r2SCAN+D3(BJ) run on BiGaSe3 (space group R3m) finished: density = 6.793 g/cm³, mean distance to the nearest neighbour = 2.697 Å, lattice constant a = 3.902 Å, lattice constant c = 28.67 Å, mean distance from the Ga site to its 6 nearest neighbours = 2.671 Å